Calculated properties

DFT-r2SCAN predicts that TaRuSi in Pnma has a volume of 14.6 Å³/atom.